{"compound": "O'3-NaNiO2", "space_group": "C2/m", "system": "temperature: 300", "method": "Boltzmann equation in r2SCAN+U", "mean phonon Γ/ω (r2SCAN+U, 300 K) [%]": 1.6, "r2SCAN+U coherence fraction κC/(κP + κC) at 300 K [%]": 1.25}
{"compound": "Ge2NiO6Zn", "space_group": "#146", "system": "temperature: 300", "method": "Boltzmann equation in r2SCAN+U", "mean phonon Γ/ω (r2SCAN+U, 300 K) [%]": 1.5}
{"compound": "LaMoO3", "space_group": "Pnma", "system": "temperature: 300", "method": "Boltzmann equation in r2SCAN+U", "mean phonon Γ/ω (r2SCAN+U, 300 K) [%]": 2.2, "relative contribution of phonon coherences to the lattice thermal conductivity at 300 K (BTE, r2SCAN+U) [%]": 7.14}
{"compound": "Mg4O5V", "space_group": "#87", "method": "Boltzmann equation in r2SCAN+U", "mean phonon Γ/ω (r2SCAN+U, 300 K) [%]": 0.7}
{"compound": "Co2FeO4", "space_group": "Imma", "method": "Boltzmann equation in r2SCAN+U", "mean phonon Γ/ω (r2SCAN+U, 300 K) [%]": 0.9}
{"compound": "pyrochlore Lu2V2O7", "space_group": "Fd-3m", "method": "Boltzmann equation in r2SCAN+U", "mean phonon Γ/ω (r2SCAN+U, 300 K) [%]": 13.3}